Simulation summary

InCuO [#15] (2.5 GPa) was studied in rev-vdW-DF2, where its density of electronic states g(E) within roughly 0.4 eV on either side of the Fermi level equals 0.206 states/eV per atom.